Computed values

harmonic transition-state theory on optB88-vdW//rev-vdW-DF2 predicts that the elementary step Hf(CH$_3$)$_2$* + H* → Hf(CH$_3$)* + CH$_4$* on Hf/N-terminated HfN(100) (remark: the same calculation in rev-vdW-DF2 missed its lab check on barriers; only an estimate, as no saddle converged) has a 200 °C forward rate constant per site at unit coverages, log10(k/s⁻¹) of -1.1, a 300 °C forward rate constant per site at unit coverages, log10(k/s⁻¹) of 1.7, a 400 °C forward rate constant per site at unit coverages, log10(k/s⁻¹) of 3.6 and a log10(k$_{rev}$/s⁻¹) at 300 °C, per site at unit coverages of 11.9. rev-vdW-DF2 gives the reaction Ni(EtCp)2* → Ni(cyclo[C(CHCH3)CHCHCHCH])(EtCp)* + H* on Ni/Si-terminated NiSi(111) precovered with 1.3 (EtCp) per nm² (in-plane cell area 1.54 nm²) (remark: this method puts whole depositions too far uphill) a ΔE of reaction with adsorbates at infinite separation of -0.99 eV. r2SCAN molecular dynamics gives the recoil ejection of F from the surface of initially clean m-HfO$_2$($\bar{1}$11) carrying 0.8 added HF per nm² (8.47 eV primary knock-on atom F, 0.81 Å deeper than the outermost atom, 2 F–Hf bonds to the slab, directed along the normal toward vacuum, 1.31 nm² cell, 0 K, one simulation) (remark: the fragment may still share charge with the slab where its flight was stopped) an increase in potential energy at t = 54.76 fs of 5.98 eV. RPBE ΔSCF on r2SCAN+rVV10 geometries gives an N atom (in C9H17HfN2; bonded to 2 C and Hf) of reacted HfCp(NMe2)3 (split into C9H17HfN2 (on Mo and O) and C2H6N (on Mo)) on Mo(110), with half a layer of O in threefold hollows (2×1) (coverage 0.89 per nm²) (remark: not checked against measurements; other products may be lower; the hole is probably overscreened in this small cell) a core-level N 1s binding-energy shift (relative to N bonded to 2 C and Hf in gaseous HfCp(NMe2)3, a mean over 3 such atoms, after adding the adsorbate-free surface's work function) of 0.04 eV. ωB97M-V/C-PCM//B3LYP-D4 gives the aqueous cleavage of the Si-Si bond of Si(NH2)3-SiH3 (a cluster model of silicon-rich nitride) by water (extra explicit H2O: 3, medium: pure water, mechanism: associative) (remark: this method missed its lab check) a relative Gibbs energy of the pre-reactive complex (25 °C, separated reactants as zero) of 23.7 kJ/mol, a ΔG$_{TS1}$ referenced to the separate reactants (Si–O bond making and H transfer, T = 25 °C) of 79.7 kJ/mol, a free energy of intermediate 1 (adduct) at 25 °C with respect to the separated reactants of 3.1 kJ/mol, a Gibbs free energy ΔG at 25 °C of the second transition state, in which the Si–Si bond breaks, referenced to infinitely separated reactants of 49.9 kJ/mol, a G(INT2) − G(separated reactants) at 25 °C (bond broken, new group on the center) of 22.4 kJ/mol and a ΔG(separated reactants → H-transfer TS3) at 25 °C of 36.9 kJ/mol. DFT-r2SCAN predicts that an O atom (bonded to 2 Ga and 1 Zn; 1.96 Å from the defect) at an O vacancy (charge +2; the missing O was bonded to 2 Ga and 1 Zn; nearest metals Ga at 2.0 Å, Ga at 2.1 Å, Zn at 2.5 Å, Ga at 3.3 Å and Ga at 3.4 Å) in amorphous Ga-Zn mixed oxide with a molar Ga-to-Zn ratio of 1:1 (remark: not checked against measurements; a learned potential made the glass; without the cell's charged background, about 0.2 eV higher per unit of positive charge; with the core hole its sign may differ) has an initial-state O 1s core-level binding energy shift relative to the O average in the defect-free film of 0.48 eV and an initial-state chemical shift of the O 1s XPS binding energy from the same atom's defect-free value of 1.01 eV. DFT-PBEsol predicts that the band of the bend of NH bonded to Ga and Si (the higher in wavenumber of 2 such; one mode per cell) at the reacting site after the step N-H* + SiMe3(NMe2) → N-SiMe3* + HNMe2 on GaN(10$\bar{1}$0) fully covered with Ga–NH$_2$ and N–H groups (one adsorbate per top-layer Ga or N) (in-plane cell area of 1.0 nm²) (remark: another conformer than in r2SCAN+rVV10; the product may have lower forms) has a band position (harmonic approximation) of 1163 1/cm. r2SCAN+rVV10 predicts that a C atom (in C2H5; bonded to 3 H and C; one of 2 alike) of the adsorbed product of the step ZnEt* → Zn* + Et* (earlier: ZnEt2 dissociates at its bond to Et) on bare TiN(100) (coverage 0.86 per nm²) (remark: the product may have lower forms) has a shortest C–H bond length of 1.09 Å, a largest bonded C–H distance of 1.11 Å, a carbon–carbon bond length of 1.52 Å and a perpendicular height above the outermost heavy atom of the adsorbate-free substrate of 2.8 Å. PBEsol on rescaled r2SCAN geometries gives sulfur in an interstitial position in titanium disilicide (TiSi$_2$) (Cmcm) (P_H$_2$S = P_H$_2$ = 1 bar, solid solution only, compounds not considered) (remark: not checked against measurements) a log₁₀ solubility of S (S/host atomic ratio) at 100 °C of -66.6, a log₁₀ solubility of S (S/host atomic ratio) at 400 °C of -38.1 and a log₁₀ solubility of S (S/host atomic ratio) at 800 °C of -24.8. HSE06 ΔSCF on r2SCAN geometries gives a complex of a substitutional cadmium impurity at the indium site and phosphorus on the indium site in indium monophosphide (InP) (charge -1, atom: P with 3 In at 2.52 to 2.53 Å, 2.3 Å from the defect) (remark: such values missed their lab check, which had only other elements; one k-point can split like atoms by about 0.3 eV) a P 2p binding energy shift with respect to the pristine bulk of -0.85 eV. RPBE//rev-vdW-DF2 predicts that COOH/Ir(211) with 1.6 EtCp nm⁻² preadsorbed (in-plane cell area 1.82 nm²) (remark: the same calculation in rev-vdW-DF2 missed its lab check on clean surfaces; the clean surface's cell may differ in width) has a change in adsorption energy relative to the clean surface (positive = weaker binding) of 0.09 eV. rev-vdW-DF2 predicts that subsurface F_i in Nb(110) (areal fluorine concentration 1.6 nm⁻², lowest-energy configuration with the atom in the first 2.15 Å below the surface) has a signed vertical distance of F above the clean slab's top atoms of -2.18 Å, a distance between F and the closest Nb atom of 2.07 Å and a Bader charge on F of -0.86 e.